Computed values

We ran HSEsol on zinc-blende GaN in F-43m and found that its a-axis lattice constant is 4.465 Å. When it is measured, a = 4.49 Å (zincblende).
When CeB4 in P4/mbm is calculated with DFT (LDA), the a-axis lattice constant is 7.079 Å and the length of lattice vector c is 4.016 Å. In the lab, it shows a = 7.198, c = 4.085 Å (D1_e (ThB4 type)).